{"formula": "TlPuBr₅", "sg": "C2/c", "xc": "r2SCAN+rVV10", "average electron effective mass [m_e]": 21.00}
{"formula": "Nd4Re2O11", "sg": "P42/n", "xc": "r²SCAN", "electron effective mass along the c axis [m_e]": 7.3}
{"formula": "CaCePa2O8", "sg": "I-4m2", "xc": "HSE", "calculated smallest direct gap [eV]": 3.53, "calculated band-gap energy (incl. SOC) [eV]": 3.46, "calculated lowest direct bandgap including spin-orbit interaction [eV]": 3.46}
{"formula": "ScZrCSe", "sg": "P3̄m1", "xc": "r²SCAN", "partial DOS of Sc 3d states at EF per eV and Sc atom": 0.54, "partial DOS of Zr 4d states at EF per eV and Zr atom": 0.32, "partial DOS of C 2p states at EF per eV and C atom": 0.029, "partial DOS of Se 4p states at EF per eV and Se atom": 0.036}